DFT results

| compound | case | functional | remark | trap energy E_T − E_V for the +4/-1 transition, with respect to the a-In2O3 valence band [eV] | trap energy E_T − E_V for the -1/-2 transition, with respect to the a-In2O3 valence band [eV] |
|---|---|---|---|---|---|
| In vacancy with added H near the amorphous HfO2/amorphous In2O3 interface | 3.0 Å into the a-In2O3 from interface 1 | HISS | one site in one model; includes a wider rearrangement of the stack; the same calculation in HSE06 missed its lab check | 1.51 | 1.62 |